Calculated properties

Task: estimate the r2SCAN ΔSCF result for an O atom (of a hydroxyl; neighbours Zn at 2.02 Å (which has 4 O), In at 2.15 Å (6 O), In at 2.46 Å (6 O); H at 0.969 Å; 0.97 Å from the defect) at interstitial H (charge +1; as a hydroxyl; nearest metals Zn at 2.4 Å, In at 2.6 Å, In at 2.7 Å, In at 2.8 Å and In at 2.8 Å) in InGaZnO4 (amorphous, quench rate = 3 K/ps) (remark: a learned potential made the glass; without the cell's charged background, about 0.2 eV higher per unit of positive charge).
Answer: oxygen 1s core-level binding energy minus its mean value in the film without defects 1.73 eV